Computed values

Crystal, Space group, Theory, Arithmetic mean of the Voigt and Reuss shear moduli [GPa], Aggregate Young's modulus Y (VRH) [GPa], Poisson's ratio from the Hill-averaged bulk and shear moduli, vL (polycrystal) [km/s], Polycrystalline shear wave velocity [km/s], ΘD (elastic) [K]
Cd2Zn3SSe4, C2, Stillinger-Weber (force field), 32.00, 82.52, 0.290, 4.511, 2.455, 282.5
lanthanum tungsten nitride La2WN4, Fddd, PET-MAD-S 1.6+D3(BJ) (machine-learned potential), 36.25, 99.22, 0.368, 4.878, 2.227, 291.8